DFT results

formula, space group, case, functional, remark, result
aluminium nitride (AlN), -, "pair made of silicon at the aluminum position and a nitrogen vacancy, charge -3, spin 1/2, about Cs symmetry, nucleus: N with 3 Al at 1.80 to 1.82 Å, 2.66 Å from the atom with the most spin, mean of 2 alike", DD-PBE0 on HSE06 geometries, "the sign means little, as η is near 1", ¹⁴N quadrupole coupling constant e²qQ/h 0.24 MHz
h-boron nitride, P6₃/mmc, "pair made of silicon at the boron position and hydrogen at an interstitial site, at the measured lattice, charge +1, spin 1/2, about Cs symmetry, nucleus: N with 3 B at 1.44 to 1.45 Å, 3.63 Å from the atom with the most spin, mean of 2 alike", r2SCAN on HSE06 geometries, this charge is never the stable one, ¹⁴N quadrupole coupling constant e²qQ/h -0.05 MHz; net unpaired spin inside the atomic Voronoi polyhedron 0.012 electrons
gallium mononitride (GaN), -, "pair made of fluorine at the nitrogen position and zinc at the gallium position, charge 0, spin 1/2, about C1 symmetry, nucleus: N with 4 Ga at 1.94 to 1.96 Å, 1.96 Å from the atom with the most spin, the lower in isotropic coupling's size of 2 such", r2SCAN on HSE06 geometries, this charge is never the stable one, ¹⁴N quadrupole coupling constant e²qQ/h -0.20 MHz; net unpaired spin inside the atomic Voronoi polyhedron 0.060 electrons
β-Si3N4, P63/m, "Pd on Si's site, charge 0, spin 1, about C1 symmetry, nucleus: N with 2 Si at 1.72 to 1.73 Å and 1 Pd at 1.98 Å, 1.98 Å from the atom with the most spin", DD-PBE0 on HSE06 geometries, "the ground state is unsure; the sign means little, as η is near 1", ¹⁴N quadrupole coupling constant e²qQ/h 3.36 MHz